First-principles data

Q: What does rev-vdW-DF2//r²SCAN+rVV10 give for the etch step (*Si)SiF3 + Cl(g) → *Si• + SiClF3(g) (Cl• breaking the last Si-Si back bond; once the site has reacted with 2 F2) on Si(111):F with one F per top Si (1.15 nm² slab cell) (remark: r2SCAN+rVV10 missed its lab check on barriers; an adsorbed atom starts beneath the surface; semilocal DFT tends to lower or remove radicals' barriers; without the halogen atom's spin-orbit coupling)?
A: The energy of the TS referenced to the separated reactants is -0.12 eV.

Q: What does rev-vdW-DF2 on r²SCAN+rVV10 geometries give for the reaction Se-Se + HF → Se-F + H-Se of one molecule with one Se-Se bond in a-As2Se3 (at one 2.35 Å bond picked for a low transition state, for a low product and as typical, with the attacked Se bonded to 1 Se and 1 As, and the leaving Se to 1 Se and 1 As at an angle of 101° to the bond) (remark: barely checked against measurements; a learned potential made the glass; other bonds change too; probably about 0.2 eV too low, to judge by coupled cluster on molecules; the highest of 2 saddles; the attacked bond doesn't fully break)?
A: The transition-state energy relative to the gas-phase molecule and pristine glass is 1.34 eV and the E_a (from the molecule's lowest state next to the bond) is 1.58 eV.

Q: What does r²SCAN+rVV10 give for the reaction Ge-Ge + H2O → Ge-OH + H-Ge of one molecule with one Ge-Ge bond in a-GeSe (lowest value found among bonds of this type) (remark: barely checked against measurements; a learned potential made the glass; probably about 0.2 eV too low, to judge by coupled cluster on molecules)?
A: The transition-state energy relative to the gas-phase molecule and pristine glass is 0.41 eV.

Q: What does RPBE//r²SCAN+rVV10 give for the reaction O-H* + WF6 → O-WF5* + HF (first ligand exchange) on dried amorphous SiO2, with strained, exposed Si and 1.4 free OH per nm² (A_cell = 1.45 nm²) (remark: r2SCAN+rVV10 missed its lab check on barriers; one patch of a glass that a learned potential made)?
A: The E(TS) − E(separated reactants) is 1.32 eV and the reverse activation barrier E_a,r with respect to the adsorbed products is 0.99 eV.

Q: What does RPBE//r²SCAN+rVV10 give for the reaction O-H* + In(NMe2)3 → O-In(NMe2)2* + HNMe2 (first ligand exchange) on β-Ga2O3(010), hydroxylated, terminal OH 5.8 nm⁻², bridging OH 5.8 nm⁻² (in-plane supercell area 1.37 nm²) (remark: r2SCAN+rVV10 missed its lab check on barriers; a barrierless path may exist)?
A: The apparent barrier referenced to separated reactants is -0.20 eV and the E_b,rev referenced to the adsorbed products is 0.04 eV.

Q: What does r²SCAN+rVV10 give for the reaction Si-CH3 + CH3OH → Si-OCH3 + CH4 of one molecule with one Si-CH3 bond in Si22C22O33H66 supercell representing low-k OSG (SiCOH) with one terminal methyl per Si (site selected for a low-lying product state, Si–C distance 1.85 Å, first shell of 3 O and 1 C for the attacked Si, 3 H and 1 Si for the leaving C, Si–C–neighbor angles 111°, 111°, 112°) (remark: barely checked against measurements; the glass is a bond-switching model; probably about 0.2 eV too low, to judge by coupled cluster on molecules)?
A: The transition-state energy relative to the gas-phase molecule and pristine glass is 1.57 eV and the E_a (from the molecule's lowest state next to the bond) is 1.62 eV.

Task: estimate the PBE0-D3(BJ) on r²SCAN+rVV10 geometries result for the reaction Si-H + HCl → Si-Cl + H2 of one molecule with one Si-H bond in a-Si:H with C_H = 10 at.% (simulation cell: H12Si108) (one 1.49 Å site chosen for a low transition-state energy, attacked Si having nearest neighbours H (1.49 Å) and Si (2.34, 2.36, 2.37 Å), leaving H having 1 Si) (remark: barely checked against measurements; a learned potential made the glass; other bonds change too; some cells of the glass have a lower form; probably about 0.2 eV too low, to judge by coupled cluster on molecules; the highest of 3 saddles; a higher saddle may lie on the way).
Answer: transition-state energy relative to the gas-phase molecule and pristine glass 0.72 eV

Task: estimate the r²SCAN+rVV10 result for the reaction W-O + HBr → W-Br + H-O of one molecule with one W-O bond in a-WO3 (mean value for 2 representative bonds) (remark: barely checked against measurements; a learned potential made the glass; its cells are open ones, with large voids; probably about 0.2 eV too low, to judge by coupled cluster on molecules; the search is unsure in glasses with a metal; many such bonds gave no path; at some sites the attacked bond doesn't fully break).
Answer: transition-state energy relative to the gas-phase molecule and pristine glass 0.37 eV

Q: What does r²SCAN+rVV10 give for the reaction Sn-O + NH3 → Sn-NH2 + H-O of one molecule with one Sn-O bond in a-SnO2 (one bond chosen for a low-lying TS, d(Sn–O) = 2.05 Å, ∠Sn–O–Sn = 106° and 126° from this bond, 5 O on the attacked Sn, 3 Sn on the leaving O) (remark: barely checked against measurements; a learned potential made the glass; other bonds change too; probably about 0.2 eV too low, to judge by coupled cluster on molecules; the search is unsure in glasses with a metal; the attacked bond doesn't fully break)?
A: The transition-state energy relative to the gas-phase molecule and pristine glass is 0.12 eV.